First-principles data

Calculations on the band of the scissor of NH2 bonded to Si (one mode per cell) at the reacting site after the step N-H* + SiMe3Cl → N-SiMe2Cl* + CH4 on β-Si3N4(0001) with 6.0 NH2 and 6.0 NH per nm² (1.5 nm² cell) with DFT (PBEsol) (remark: not checked against measurements; the product may have lower forms; rough, from few k-points) yield a total in-plane IR intensity per cell (both components added) of 15 km/mol.
With DFT (PBEsol), we obtain for the band of the rock of NH2 bonded to Si (mixed with the Si-N stretch of NH2 bonded to Si; motion of the slab's own bonds; 8 modes per cell) at the reacting site before the step N-H* + HfCl4 → N-HfCl3* + HCl on SiO2(101) (α-cristobalite, 4.9 NH2/nm²) (1.6 nm² surface cell) (remark: not checked against measurements; one of several forms of this termination) an IR band intensity per simulation cell (electric field along the surface normal) of 96 km/mol.
With DFT (PBEsol), we obtain for the band of the bend of GeH bonded to Ge and two Si (2 modes per cell) at the reacting site after the step Si-H* + HfCl4 → Si-HfCl3* + HCl on H/Si0.5Ge0.5(100)-(2×1) with two H per dimer (one on each atom) (1.2 nm² surface cell) (remark: not checked against measurements; one random arrangement of the alloy; the product may have lower forms) an IR band intensity per simulation cell (electric field along the surface normal) of 0.3 km/mol.
With DFT (PBEsol), we obtain for the band of the rock of SiH3 bonded to Si (2 modes per cell) at the reacting site after the step Si2H6(g) → Si2H5* + H* (at two bonded surface atoms (bare Ge and bare Ge)) on Si(110) slab with H atoms on the remaining surface sites (1.3 nm² surface cell) (remark: not checked against measurements; the product may have lower forms) an IR band intensity per simulation cell (electric field along the surface normal) of 7.2 km/mol.
Calculations on the band of the Zn-O stretch of OH bonded to Zn (mixed with the torsion of OH bonded to Zn; 4 modes per cell) on hydroxylated (10-10)-oriented wurtzite ZnO surface with 3.0 × 10¹⁴ terminal OH, 3.0 × 10¹⁴ bridging OH and 3.0 × 10¹⁴ H2O per cm² (1.3 nm² surface cell) with r2SCAN+rVV10 (remark: not checked against measurements) yield an IR band intensity per simulation cell (electric field along the surface normal) of 45 km/mol.
With DFT (PBEsol), we obtain for the band of the Mo-Cl stretch of Cl bonded to Mo (mixed with the Ru-O stretch of O bonded to Mo and Ru; one mode per cell) at the reacting site after the step MoO2Cl2 → MoO2Cl* + Cl* on bare Ru(0001) surface (1.0 nm² surface cell) (remark: not checked against measurements; the product may have lower forms) an IR band intensity per simulation cell (electric field along the surface normal) of 13 km/mol.
Calculations on the band of the bend of GeH bonded to three Ge (the higher in wavenumber of 2 such; one mode per cell) at the reacting site after the step GeH3* → GeH* + H2(g) (at two bonded surface atoms (Ge-GeH3 and Ge-H)) on Ge(110) slab with H atoms on the remaining surface sites (1.4 nm² surface cell) with r2SCAN+rVV10 (remark: not checked against measurements; this method's intensities are noisy on Si and Ge, and weak ones by twofold or more; the product may have lower forms) yield an IR band intensity per simulation cell (electric field along the surface normal) of 0.0 km/mol.
Calculations on the band of the Ga-N stretch of NH2 bonded to Ga (mixed with the torsion of NH2 bonded to Ga; motion of the slab's own bonds; 10 modes per cell) on GaN(0001) covered by 3/4 ML NH2 + 1/4 ML NH3 at Ga atop sites (1.0 nm² surface cell) with rev-vdW-DF2 (remark: not checked against measurements; the slab has an unscreened polarization field) yield an IR band intensity per simulation cell (electric field along the surface normal) of 99 km/mol.
With DFT (PBEsol), we obtain for the band of the skeletal bend at Mo bonded to Cl and three O (mixed with the skeletal bend at In bonded to six O; 3 modes per cell) at the reacting site after the step O-H* + MoO2Cl2 → O-MoO2Cl* + HCl on hydroxylated bixbyite-type In2O3(111) (3.4 bridging OH nm⁻²) (1.8 nm² surface cell) (remark: not checked against measurements; noisy force constants; the product may have lower forms) an IR band intensity per simulation cell (electric field along the surface normal) of 7.0 km/mol.
With DFT (PBEsol), we obtain for the band of the N-C stretch of CH2 bonded to C and N (mixed with the N-C stretch of CH3 bonded to N; skeletal bend at Hf bonded to five N; one mode per cell) at the reacting site after the step N-H* + Hf(NEtMe)4 → N-Hf(NEtMe)3* + HNEtMe on (10-10) surface of AlN with one NH2 group bonded to each outermost aluminum and one hydrogen atom to each outermost nitrogen (0.9 nm² surface cell) (remark: not checked against measurements; the product may have lower forms; rough, from few k-points) a total in-plane IR intensity per cell (both components added) of 52 km/mol.
With DFT (PBEsol), we obtain for the band of the O-H stretch of OH bonded to two Al (the higher in wavenumber of 2 such; 3 modes per cell) at the reacting site before the step O-H* + SiCl4 → O-SiCl3* + HCl on hydroxylated α-Al2O3(0001) surface with 15.3 bridging OH groups per nm² (1.4 nm² surface cell) (remark: not checked against measurements; rough, from few k-points) a total in-plane IR intensity per cell (both components added) of 15 km/mol.
With rev-vdW-DF2, we obtain for the band of the O-H stretch of OH bonded to three La (8 modes per cell) on hydroxylated hexagonal La2O3(0001), with 10.0 OH per nm² (1.2 nm² cell) (remark: not checked against measurements; one of several forms of this termination) an IR band intensity per simulation cell (electric field along the surface normal) of 46 km/mol.
Calculations on the band of the O-H stretch of hydrogen-bonded OH bonded to Si (one mode per cell) at the reacting site after the step O-H* + SiMe3(NMe2) → O-SiMe3* + HNMe2 on OH-terminated 4H-SiC(0001) (one OH per surface Si atom) (1.0 nm² surface cell) with DFT (PBEsol) (remark: not checked against measurements; an idealized termination; the product may have lower forms) yield an IR band intensity per simulation cell (electric field along the surface normal) of 86 km/mol.